Simulation summary

| compound | symmetry | method | absorption of a small sphere in water (400 to 700 nm) [μm²/μm³] | absorption of a small sphere in water (700 to 1350 nm) [μm²/μm³] |
|---|---|---|---|---|
| Ni2AsS2 | P63/mmc | r2SCAN+rVV10 | 13 | 5.2 |
| La6GaAl2 | #71 | r²SCAN | 19 | 4.5 |
| ordered Ba0.5Ca0.5Pd5 | #47 | r²SCAN | 19 | 4.5 |
| Nb4CP2 | #189 | r²SCAN | 12 | 4.7 |
| Ba2Ag3Zn4Ga | P-4m2 | r²SCAN | 22 | 4.0 |
| In2GaF6 | C2/m | r²SCAN | 28 | 1.2 |
| La5Sn3P | #193 | r²SCAN | 15 | 5.8 |
| K2Tl(CO3)2 | #12 | r²SCAN | 7.2 | 19 |
| NbNiCuZn | P4mm | r²SCAN | 17 | 4.5 |
| Ca2CuGa3Ge4 | #115 | r²SCAN | 12 | 4.3 |
| La3Pd8Ag | #160 | r²SCAN | 14 | 4.4 |
| Pd3VTe4 | P-43m | r2SCAN+rVV10 | 22 | 7.8 |